{"compound": "α-quartz SiO2", "space_group": "P3221", "system": "interstitial C, charge +1, spin 1/2, about C1 symmetry, nucleus: Si with 3 O at 1.58 to 1.59 Å and 1 C at 2.00 Å, 2.64 Å from the atom with the most spin", "method": "PBEsol on HSE06 geometries", "remark": "a lower, rearranged state exists", "net spin on the atom (in its Voronoi cell) [electrons]": 0.093}
{"compound": "monoclinic hafnium dioxide", "space_group": "#14", "system": "F interstitial paired with the H interstitial (F_{i}–H_{i}), charge -1, spin 1/2, about C1 symmetry, nucleus: Hf with 7 O at 2.04 to 2.25 Å, 5.67 Å from the atom with the most spin", "method": "PBEsol on HSE06 geometries", "remark": "this charge is never the stable one", "net spin on the atom (in its Voronoi cell) [electrons]": 0.010}
{"compound": "gallium monoarsenide (GaAs)", "system": "missing As atom paired with the H interstitial (v_{As}–H_{i}), charge +1, spin 1/2, about Cs symmetry, nucleus: Ga with 4 As at 2.45 to 2.47 Å, 4.09 Å from the atom with the most spin, mean of 2 alike", "method": "DFT-HSE06", "remark": "this charge is never the stable one", "net spin on the atom (in its Voronoi cell) [electrons]": 0.020, "net s spin on the atom (in its PAW sphere) [electrons]": 0.006, "net p spin on the atom (in its PAW sphere) [electrons]": 0.009, "net d spin on the atom (in its PAW sphere) [electrons]": 0.002}
{"compound": "alpha-quartz GeO2", "space_group": "P3121", "system": "B on Ge's site, charge 0, spin 1/2, about C1 symmetry, nucleus: Ge with 4 O at 1.73 to 1.78 Å, 1.78 Å from the atom with the most spin", "method": "r2SCAN on HSE06 geometries", "net spin on the atom (in its Voronoi cell) [electrons]": -0.009}
{"compound": "elemental silicon (Si)", "system": "substitutional Zn paired with the Cu interstitial (Zn_{Si}–Cu_{i}), charge 0, spin 1/2, about Cs symmetry, nucleus: Si with 4 Si at 2.35 to 2.36 Å, 3.86 Å from the atom with the most spin, mean of 2 alike", "method": "PBEsol on HSE06 geometries", "net spin on the atom (in its Voronoi cell) [electrons]": 0.021}
{"compound": "HfZrO4", "space_group": "Pc", "system": "Cu on Hf's site, polar orthorhombic phase, Hf and Zr in alternate (001) planes, charge 0, spin 3/2, about C1 symmetry, nucleus: Zr with 7 O at 2.03 to 2.29 Å, 3.62 Å from the atom with the most spin", "method": "DFT-HSE06", "remark": "a lower, rearranged state exists", "net spin on the atom (in its Voronoi cell) [electrons]": 0.004, "net s spin on the atom (in its PAW sphere) [electrons]": 0.001, "net p spin on the atom (in its PAW sphere) [electrons]": 0.001, "net d spin on the atom (in its PAW sphere) [electrons]": 0.002}
{"compound": "4H-carborundum", "system": "In at the Si position (In_{Si}), 4H polytype, charge 0, spin 1/2, on the hexagonal site of Si, about C1 symmetry, nucleus: C with 4 Si at 1.89 to 1.90 Å, 2.89 Å from the atom with the most spin", "method": "r2SCAN on HSE06 geometries", "net spin on the atom (in its Voronoi cell) [electrons]": 0.092}
{"compound": "indium monophosphide (InP)", "system": "missing In atom (v_{In}), charge -1, spin 1, about C2v symmetry, nucleus: P with 3 In at 2.52 to 2.53 Å, 3.99 Å from the atom with the most spin, mean of 2 alike", "method": "r2SCAN on HSE06 geometries", "remark": "a lower, rearranged state exists; the ground state is unsure", "net spin on the atom (in its Voronoi cell) [electrons]": 0.063}